{"compound": "zirconium germanate", "space_group": "#88", "system": "point defect Cd_Zr, substituted fraction x = 1/4", "method": "r²SCAN", "cell spin magnetic moment [Bohr magnetons]": 2, "maximum local spin moment [Bohr magnetons]": 0.264}
{"compound": "Sr3Ga3Si2SbO14", "space_group": "#150", "system": "point defect Cd_Ga, Cd doping level: 16.7%", "method": "r²SCAN+D4", "cell spin magnetic moment [Bohr magnetons]": 1, "maximum local spin moment [Bohr magnetons]": 0.222}